Calculated properties

formula & space group & system & method & remark & result \\
\hline
zinc-blende GaAs & F$\bar{4}$3m & substitutional Mg impurity at the Ga site complexed with As on the Ga site, most stable geometry for each charge state & hybrid DFT (HSE06) & - & formation energy change ΔE$_{form}$ at the VBM for defect charge -1 and a -1.5% hydrostatic change in cell volume 119 meV; formation energy change ΔE$_{form}$ at the VBM for defect charge -1 and a +1.5% hydrostatic change in cell volume -118 meV; formation energy shift for q = -1 at E$_F$ = E$_V$ under -2% in-plane biaxial strain on (001), energetically preferred orientation 59 meV; formation energy shift for q = -1 at E$_F$ = E$_V$ under +2% in-plane biaxial strain on (001), energetically preferred orientation -351 meV; formation enthalpy change of the defect in charge state -1 with uniaxial loading along [110] to -1% strain, preferred orientation, Fermi energy at the valence-band edge -45 meV; formation enthalpy change of the defect in charge state -1 with uniaxial loading along [110] to +1% strain, preferred orientation, Fermi energy at the valence-band edge -111 meV \\
monoclinic HfO$_2$ & P2$_1$/c & substitutional Si impurity at the Hf site complexed with a substitutional In impurity at the Hf site, most stable geometry for each charge state & hybrid DFT (HSE06) & not checked against measurements & formation energy change ΔE$_{form}$ at the VBM for defect charge -1 and a -1.5% hydrostatic change in cell volume 69 meV; formation energy change ΔE$_{form}$ at the VBM for defect charge -1 and a +1.5% hydrostatic change in cell volume -58 meV; E$_{form}$(ε$_{biax}$ = -2%) − E$_{form}$(ε$_{biax}$ = 0), (001) plane, q = -1, E$_F$ = E$_V$ -87 meV; E$_{form}$(ε$_{biax}$ = +2%) − E$_{form}$(ε$_{biax}$ = 0), (001) plane, q = -1, E$_F$ = E$_V$ -65 meV; change in defect formation energy at -1% strain under uniaxial stress along [100], charge state -1, Fermi level at the VBM 96 meV; change in defect formation energy at +1% strain under uniaxial stress along [100], charge state -1, Fermi level at the VBM -104 meV \\